Calculated properties

potassium sodium thorium sulfide K₂Na₂ThS₄ (C2/m) by DFT-PBEsol → elastic-constant Debye temperature TD 226.1 K
ZrC (P6/mmm) by OFR2 → electronic density of states near the Fermi level (within about 0.2 eV) 0.466 states/eV per atom
pyrite-type MgTe₂ by DFT-HSE06 → calculated Eg 1.87 eV
AuCuBeSiSe₄ (I-4) by SCAN → hole effective mass mh* harmonically averaged over directions 0.235 m₀